{"formula": "Y₂Sc₃N₅", "sg": "No. 166", "xc": "PBE", "cell volume per atom [Å³/atom]": 12.8}